Computed values

Formula  Space group  Method  Result
ZrTiAl2  P4/mmm  r2SCAN  imaginary dielectric function ε2 (interband only) at 3 eV 15; imaginary dielectric function ε2 (interband only) at 5 eV 10
C2H14CuF8N2O4V2  P-1  r²SCAN+U+rVV10 shifted to the HSE06 gap  static index of refraction (electronic only) 1.58; optical dielectric constant 2.48; RI at 589 nm 1.60; Δn (long-wavelength limit) 0.166; optical birefringence at 589 nm 0.178; constringence 32